{"compound": "TiSi2(010) (Cmcm) on BiGaO3(100)", "method": "r2SCAN+rVV10 with HSE06 band edges", "remark": "this method failed a lab check: a barrier's change between two metals on one substrate", "electron injection barrier [eV]": 0.60, "hole injection barrier [eV]": 2.34}
{"compound": "S_Si at the TiSi(111)/Si(001) interface", "system": "areal density 1.12 × 10¹⁴ cm⁻²", "method": "hybrid DFT (HSE06)", "remark": "a lone dopant may differ; an idealized interface; the same calculation in r2SCAN failed its lab check", "electron Schottky barrier height [eV]": 0.47, "barrier height for hole injection from the contact [eV]": 0.68}
{"compound": "Zr deposited on AlGaSb2(001)", "method": "r2SCAN with HSE06 band edges", "remark": "this method failed a lab check: a barrier's change between two contacts on one III–V crystal; this method failed a lab check: a barrier's change between two nitrides or other such compounds on Si or Ge", "electron injection barrier [eV]": 0.39, "hole injection barrier [eV]": 0.45}
{"compound": "NbSi2 deposited on AlSb(001)", "method": "r2SCAN with HSE06 band edges", "remark": "this method failed a lab check: a barrier's change between two contacts on one III–V crystal; this method failed a lab check: a barrier's change between two nitrides or other such compounds on Si or Ge", "electron injection barrier [eV]": 0.92, "hole injection barrier [eV]": 0.65}
{"compound": "TiN deposited on β-Ga2O3(001)", "lab value": "TiN on Ga2O3 (β): Schottky barrier for electrons 0.98 eV (3e+17 carriers per cm³, n-type, TiN by ALD at 350 C, ideality factor 1.09, I-V)", "method": "r2SCAN with HSE06 band edges", "remark": "this method failed its lab check", "electron injection barrier [eV]": 0.36, "hole injection barrier [eV]": 3.82}
{"compound": "I4/mmm HfH2(112) on Pnna GeAsSe(001)", "method": "r2SCAN+rVV10 with HSE06 band edges", "remark": "this method failed a lab check: a barrier's change between two metals on one substrate", "electron injection barrier [eV]": 1.03, "hole injection barrier [eV]": 1.25}
{"compound": "HoMg(111) on AlF3(0001)", "method": "r2SCAN+rVV10 with HSE06 band edges", "remark": "this method failed a lab check: a barrier's change between two metals on one substrate; 4f levels left out", "electron injection barrier [eV]": 1.92, "hole injection barrier [eV]": 8.83}
{"compound": "Ta deposited on BP(001)", "method": "r2SCAN with HSE06 band edges", "remark": "this method failed a lab check: a barrier's change between two contacts on one III–V crystal; this method failed a lab check: a barrier's change between two nitrides or other such compounds on Si or Ge", "electron injection barrier [eV]": 0.47, "hole injection barrier [eV]": 1.48}
{"compound": "VRh deposited on GaN(10-10)", "method": "r2SCAN with HSE06 band edges", "remark": "this method failed its lab check", "electron injection barrier [eV]": 0.82, "hole injection barrier [eV]": 2.33}
{"compound": "Ti(10-10)/1L-h-BN contact", "method": "r2SCAN+rVV10 with HSE06 band edges", "electron injection barrier [eV]": 1.778, "hole injection barrier [eV]": 3.843}
{"compound": "TiB deposited on GaSb(001)", "method": "r2SCAN with HSE06 band edges", "remark": "this method failed its lab check", "electron injection barrier [eV]": 0.35, "hole injection barrier [eV]": 0.19}
{"compound": "a-La0.6Ta0.4O1.16N0.5–4H-SiC interface", "method": "r2SCAN with hybrid band edges", "remark": "a learned potential made the glass; this method failed a lab check: barrier for electrons", "conduction-band offset ΔE_c (La0.6Ta0.4O1.16N0.5 relative to 4H-SiC) [eV]": -0.074}
{"compound": "Ru(10-11) on 4H SiC(11-20)", "method": "r2SCAN+rVV10 with HSE06 band edges", "remark": "this method failed a lab check: a barrier's change between two metals on one substrate", "electron injection barrier [eV]": 1.39, "hole injection barrier [eV]": 1.75}
{"compound": "film of Pd(111) on rutile-type SnO2(110)", "method": "r2SCAN+rVV10 with HSE06 band edges", "electron injection barrier [eV]": 0.32}
{"compound": "P42/mnm MoO2(100) on Imm2 SrSi6N8(010)", "method": "r2SCAN+rVV10 with HSE06 band edges", "remark": "this method failed a lab check: a barrier's change between two metals on one substrate", "electron injection barrier [eV]": 2.04, "hole injection barrier [eV]": 2.41}
{"compound": "I-4 Ni3P(110) on F-43m AlSb(110)", "method": "r2SCAN+rVV10 with HSE06 band edges", "remark": "this method failed a lab check: a barrier's change between two metals on one substrate", "electron injection barrier [eV]": 0.94, "hole injection barrier [eV]": 0.61}
{"compound": "Pd on Ga2AsSb(001)", "method": "r2SCAN with HSE06 band edges", "remark": "this method failed a lab check: a barrier's change between two contacts on one III–V crystal; this method failed a lab check: a barrier's change between two nitrides or other such compounds on Si or Ge", "electron injection barrier [eV]": 0.22, "hole injection barrier [eV]": 0.19}
{"compound": "WC on BeTe(110)", "method": "r2SCAN with HSE06 band edges", "remark": "this method failed a lab check: a barrier's change between two contacts on one III–V crystal; this method failed a lab check: a barrier's change between two nitrides or other such compounds on Si or Ge", "electron injection barrier [eV]": 1.65, "hole injection barrier [eV]": 0.76}
{"compound": "Ti3Ir on InAlAs2(001)", "method": "r2SCAN with HSE06 band edges", "remark": "this method failed its lab check", "electron injection barrier [eV]": 0.75, "hole injection barrier [eV]": 0.61}
{"compound": "NiGe(101) on cubic LaAlO3(110)", "method": "r2SCAN+rVV10 with HSE06 band edges", "remark": "this method failed a lab check: a barrier's change between two metals on one substrate", "electron injection barrier [eV]": 1.60, "hole injection barrier [eV]": 3.26}
{"compound": "Ti2Ga on SiGe(001)", "method": "r2SCAN with HSE06 band edges", "remark": "this method failed its lab check", "electron injection barrier [eV]": 0.42, "hole injection barrier [eV]": 0.61}
{"compound": "NiAl(110) on BaZnO2(01-12)", "method": "r2SCAN+rVV10 with HSE06 band edges", "remark": "this method failed a lab check: a barrier's change between two metals on one substrate", "electron injection barrier [eV]": 0.85, "hole injection barrier [eV]": 3.13}
{"compound": "film of CuAu(101) on BaO-terminated cubic perovskite-type BaSnO3(001)", "method": "r2SCAN+rVV10 with HSE06 band edges", "electron injection barrier [eV]": 0.18}
{"compound": "C2/m Ni3Sn4(100) on P21 AsS2(100)", "method": "r2SCAN+rVV10 with HSE06 band edges", "remark": "this method failed a lab check: a barrier's change between two metals on one substrate", "electron injection barrier [eV]": 0.82, "hole injection barrier [eV]": 1.23}
{"compound": "Mo3Si(100) on CaTe(100)", "method": "r2SCAN+rVV10 with HSE06 band edges", "remark": "this method failed a lab check: a barrier's change between two metals on one substrate", "electron injection barrier [eV]": 0.51, "hole injection barrier [eV]": 1.51}
{"compound": "PdCoO2(0001) on MgTi2O5(001)", "method": "r2SCAN+rVV10 with HSE06 band edges", "remark": "this method failed a lab check: a barrier's change between two metals on one substrate", "electron injection barrier [eV]": 0.98, "hole injection barrier [eV]": 3.47}
{"compound": "Fm-3m Ag(111) on P212121 As2O5(101)", "method": "r2SCAN+rVV10 with HSE06 band edges", "remark": "this method failed a lab check: a barrier's change between two metals on one substrate", "electron injection barrier [eV]": 0.38, "hole injection barrier [eV]": 3.41}
{"compound": "ZrC deposited on InAlAs2(110)", "method": "r2SCAN with HSE06 band edges", "remark": "this method failed a lab check: a barrier's change between two contacts on one III–V crystal; this method failed a lab check: a barrier's change between two nitrides or other such compounds on Si or Ge", "electron injection barrier [eV]": 0.53, "hole injection barrier [eV]": 0.83}
{"compound": "Er3Si5 deposited on diamond(110)", "method": "r2SCAN with HSE06 band edges", "remark": "this method failed its lab check; 4f levels left out", "electron injection barrier [eV]": 4.08, "hole injection barrier [eV]": 1.22}
{"compound": "PdTe2(0001) on Dy2O3(110)", "method": "r2SCAN+rVV10 with HSE06 band edges", "remark": "this method failed a lab check: a barrier's change between two metals on one substrate; 4f levels left out", "electron injection barrier [eV]": 3.14, "hole injection barrier [eV]": 2.35}
{"compound": "Ni2Si(001) on Sr2Si(100)", "method": "r2SCAN+rVV10 with HSE06 band edges", "remark": "this method failed a lab check: a barrier's change between two metals on one substrate", "electron injection barrier [eV]": 0.32, "hole injection barrier [eV]": 0.47}
{"compound": "amorphous Hf0.7Nd0.3O1.35N0.34 on 4H-SiC", "method": "r2SCAN with hybrid band edges", "remark": "a learned potential made the glass; this method failed a lab check: barrier for electrons; 4f levels left out", "conduction-band offset ΔE_c (Hf0.7Nd0.3O1.35N0.34 relative to 4H-SiC) [eV]": 0.196}